Computed values

A15 Mo3Sn in Pm-3n, -0.8% biaxial strain in the (110) plane by PET-MAD-S 1.6 (machine-learned potential) => cell volume per atom 16.4 Å3/atom